Computed values

Q: What does PBEsol+D3(BJ) give for a (0 0 1)-oriented B1 GaP surface (10.2 Å thick film)?
A: The electronic density of states near the Fermi level (within about 0.2 eV) is 0.501 states/eV per atom.

Q: What does HSE06 give for a (1 0 0)-oriented tetragonal Y4CS3 surface (I4/mmm, no. 139) (10.8 Å thick film) (remark: doubtful: it includes the strain energy of another functional's geometry)?
A: The surface energy is 0.64 J/m².

Q: What does r2SCAN give for a neutral H interstitial in Ni8Ge (I4/mmm) (27-atom cell, Ge-rich)?
A: The E_f is 0.06 eV.

Q: What does v2-sregTM give for a (0 0 1)-oriented tetragonal La2Sb surface (P4/nmm, no. 129) (9.0 Å thick film)?
A: The WF is 2.24 eV.

Task: estimate the PET-MAD-S 1.6 (machine-learned potential) result for the neutral point defect v_Ag (site 3 of 3) in tetragonal ordered Ag3Ta0.5Nb0.5S4 (P-4m2, no. 115) (pure-element reservoirs, 32-atom supercell).
Answer: E_f 0.90 eV

Task: estimate the HSE06 result for orthorhombic MoTi (Pmmn, no. 59).
Answer: electronic density of states near the Fermi level (within about 0.4 eV) 0.706 states/eV per atom

Task: estimate the vdW-DF2 result for In3BiSb2S6 (Cm).
Answer: formation energy -0.48 eV/atom

Q: What does PBEsol give for the neutral point defect v_Ge (site 1 of 2) in monoclinic HfGe2SiO8 (Pm, no. 6) (48 atoms/cell) (remark: doubtful: the moment doesn't fit the electron count, so bands are partly filled on this k-mesh)?
A: The theoretical largest E_g near the Fermi energy is 2.353 eV and the theoretical energy separation between the highest filled and lowest empty states is 0.000 eV.

Q: What does HSEsol+SOC give for a (100) surface slab of AlZn2CaSi (approximately 12 Å in thickness, {100}-oriented in the parent tetragonal frame, strontium in place of the outermost calcium)?
A: The WF is 3.75 eV.

Q: What does SevenNet-0 (machine-learned potential) give for orthorhombic W3Mo5Ta (Imm2, no. 44)?
A: The shear modulus (VRH average) is 28.04 GPa, the Young's modulus (Voigt–Reuss–Hill average) is 81.18 GPa, the maximum zone-centre vibrational frequency of the computational cell is 189.6 cm⁻¹, the mixing enthalpy with respect to I4/mmm TaW8 and I4/mmm TaMo8 is -15.04 meV/atom, the ν_VRH is 0.447 and the polycrystalline P-wave velocity is 4.629 km/s.

Task: estimate the r2SCAN result for the (010) surface of Ag7Cu3 (Amm2) (6.0 Å film).
Answer: WF 4.30 eV

Q: What does r2SCAN give for orthorhombic CuRu5WMo (Amm2, no. 38)?
A: The unit-cell parameter a is 4.316 Å, the lattice constant b is 5.464 Å, the cell parameter along the c axis is 9.350 Å, the density is 12.78 g/cc, the mean nearest-neighbour distance is 2.652 Å and the average distance between W and its 12 nearest neighbours is 2.702 Å.